Simulation summary

At the DFT-PBEsol level, the (0 0 1) facet of YTiF6 (Fm-3m) (4.1 Å film) shows a surface energy σ of 0.65 J/m². According to DFT-r2SCAN, the (11-20) surface of Zr4SnC2Sb (P-6m2) (6.7 Å film) has a surface energy σ of 1.80 J/m². According to CHGNet 0.3.0 (machine-learned potential), the (1 0 1) facet of CoNi5 (P4/mmm) (7.1 Å film) has a surface energy σ of 1.98 J/m². At the HISS level, the (1 1 0) facet of K3BP2 (C2/c) (6.2 Å film) (remark: doubtful: it includes the strain energy of another functional's geometry) shows a surface energy σ of 0.25 J/m². At the vdW-DF-C09 level, the (1 1 0) facet of LiNbIrAl (F-43m) (10.8 Å film) (remark: doubtful: it includes the strain energy of another functional's geometry) shows a surface energy σ of 2.63 J/m². At the vdW-DF-cx level, the (10-10) surface of Mg4NiAu2 (R-3m) (5.2 Å film) (remark: doubtful: it includes the strain energy of another functional's geometry) shows a surface energy σ of 1.43 J/m². According to DFT-HSE06, the (0 1 0) facet of BaCuSn (C2/m) (8.7 Å film) (remark: doubtful: it includes the strain energy of another functional's geometry) has a surface energy σ of 0.78 J/m². According to DFT-PBEsol, the (001) surface of Sc6Ru5Ge (Immm) (6.7 Å film) has a surface energy σ of 2.26 J/m². According to DFT-r2SCAN, the (100) surface of Nb8V2Mo (C2/m) (15.1 Å film) has a surface energy σ of 2.68 J/m². According to DFT-PBEsol, the (0 0 1) facet of BiF2Cl (Cmcm) (7.2 Å film) has a surface energy σ of 0.28 J/m². At the DFT-r2SCAN level, the (11-20) facet of PbSnPo2 (R-3m) (6.9 Å film) shows a surface energy σ of 0.43 J/m². At the HSE12s level, the (0 0 1) facet of TiNb4C4 (I4/m) (4.4 Å film) (remark: doubtful: it includes the strain energy of another functional's geometry) shows a surface energy σ of 2.06 J/m². According to DFT-PBEsol, the (1 0 0) facet of PtPd6Ag2 (C2/m) (8.3 Å film) has a surface energy σ of 1.73 J/m². At the r2SCAN+SOC level, the (1 1 0) facet of Fr2Pd3Te4 (Fmmm) (6.0 Å film) (remark: doubtful: it includes the strain energy of another functional's geometry) shows a surface energy σ of 0.50 J/m². According to MACE-MPA-0 (machine-learned potential), the (0 1 0) facet of InGa3N2Sb2 (Cm) (5.7 Å film) has a surface energy σ of 0.39 J/m². At the PET-OMat-S (machine-learned potential) level, the (101) surface of GdNbO4 (I41/a) (9.4 Å film) shows a surface energy σ of 0.93 J/m². At the PET-OMat-S (machine-learned potential) level, the (0 1 0) facet of V2TaNbO8 (Immm) (9.8 Å film) shows a surface energy σ of 1.31 J/m². At the DFT-PBEsol level, the (10-10) facet of Sc3AsS2 (P-3m1) (12.9 Å film) shows a surface energy σ of 1.39 J/m². At the DFT-PBEsol level, the (11-20) facet of GdZnPO (R-3m) (3.9 Å film) shows a surface energy σ of 0.97 J/m². According to DFT-HSE06, the (1 0 1) facet of Pt2Ni3 (I4/mmm) (10.6 Å film) (remark: doubtful: it includes the strain energy of another functional's geometry) has a surface energy σ of 1.82 J/m². At the DFT-PBEsol level, the (110) surface of Pb4SSe2Te (P4/mmm) (15.4 Å film) (remark: doubtful) shows a surface energy σ of 0.14 J/m². According to DFT-PBEsol, the (0 0 1) facet of NaVF4 (P2_1/c) (3.7 Å film) has a surface energy σ of 0.40 J/m². At the DFT (LDA) level, the (0 1 0) facet of Mg2Y2Cu (Ibam) (13.5 Å film) (remark: doubtful: it includes the strain energy of another functional's geometry) shows a surface energy σ of 1.10 J/m². According to DFT-r2SCAN, the (0 1 0) facet of Nb8Fe (Fmmm) (9.7 Å film) has a surface energy σ of 2.39 J/m².